Crystal & System & Theory & Remark & log10(r_net / s⁻¹) per site at 150 °C, competing reactions neglected & log10(r_net / s⁻¹) per site at 250 °C, competing reactions neglected & log10(r_net / s⁻¹) per site at 350 °C, competing reactions neglected \\
\hline
amorphous SiO2 with 4.1 OH per nm² & reaction O-H* + Ru(tmm)(CO)3 → O-Ru(CO)3(tmm·H)* (Ru(tmm)(CO)3 = tricarbonyl(trimethylenemethane)ruthenium) at a full inhibitor layer of butyl(dimethylamino)dimethylsilane (bound by SiMe2(nBu)(NMe2) + H* → SiC6H15* + C2H7N; 2.1 per nm²), 1.45 nm² cell, gas at 10 Pa & transition-state theory on rev-vdW-DF2//r2SCAN+rVV10 & not checked against measurements; from a constrained structure, not a true saddle; one patch of a glass that a learned potential made; the product can fall back, so it assumes a further step that takes 1 s; the slab has a lower form; with estimated vibrations & -20.5 & -19.3 & -18.5 \\
a-Si3N4 with 4.3 NH2/nm² and 4.3 NH/nm² & reaction Ru(tmm)(CO)3 → Ru(tmm)(CO)2* + CO (Ru(tmm)(CO)3 = tricarbonyl(trimethylenemethane)ruthenium) at a full inhibitor layer of methanesulfonic acid (bound by MeSO3H + NH2* → CH3SO3* + NH3; 3.4 per nm²), cell footprint 1.16 nm², gas pressure set to 10 Pa & transition-state theory on HSE06-D3(BJ)//r2SCAN+rVV10 & not checked against measurements; from a constrained structure, not a true saddle; its edge-sharing tetrahedra may be unusually reactive; one patch of a glass that a learned potential made; the final products' energy is unknown; the slab has a lower form; with estimated vibrations & -39.4 & -31.9 & -26.8 \\
clean ruthenium (0001) surface & reaction [C4H9S]* + AlMe3 → Me* + [C4H9S]AlMe2 (AlMe3 = trimethylaluminium) at a full inhibitor layer of butanethiol (bound by BuSH → C4H9S* + ½ H2; 5.7 per nm²), cell footprint 1.57 nm², gas pressure set to 10 Pa & transition-state theory on rev-vdW-DF2//r2SCAN+rVV10 & not checked against measurements; from a constrained structure, not a true saddle; the top may be a constrained point on the way into the layer; with estimated vibrations & -22.0 & -17.8 & -14.9 \\